With HSE06, we obtain for a neutral selenium-on-tellurium antisite (site 1 of 3) in Cd6S2SeTe3 (space group P3m1, #156) (cell size N_atoms = 36) a calculated maximum gap around the Fermi energy of 0.936 eV and a calculated electronic gap between occupied and empty levels of 0.936 eV.